We ran rev-vdW-DF2//r2SCAN+rVV10 on gaseous AlHF2 (remark: only r2SCAN+rVV10 has a lab check's verdict) and found that its ΔE_dimerization per dimer (negative if bound) is -1.81 eV.

We ran r2SCAN+rVV10 on gaseous GaF(CH3)2 and found that its ΔE_dimerization per dimer (negative if bound) is -1.79 eV.

We ran RPBE//r2SCAN+rVV10 on gaseous InI3 (remark: only r2SCAN+rVV10 has a lab check's verdict) and found that its ΔE_dimerization per dimer (negative if bound) is -0.48 eV.